Calculated properties

crystal	system	method	remark	core-level C 1s binding-energy shift (relative to C bonded to O and Ru in gaseous RuCpEt(CO)2, after adding the adsorbate-free surface's work function) [eV]	initial-state part of the C 1s shift (relative to C bonded to O and Ru in gaseous RuCpEt(CO)2, after adding the adsorbate-free surface's work function) [eV]	final-state (screening) part of the C 1s shift (relative to C bonded to O and Ru in gaseous RuCpEt(CO)2, after adding the adsorbate-free surface's work function) [eV]
bare Mo(110)	C atom (bonded to O and Ru, and to 2 Mo of the surface) of intact adsorbed RuCpEt(CO)2, coverage 0.89 per nm²	r2SCAN ΔSCF on r2SCAN+rVV10 geometries	not checked against measurements	-3.37	-0.02	-3.35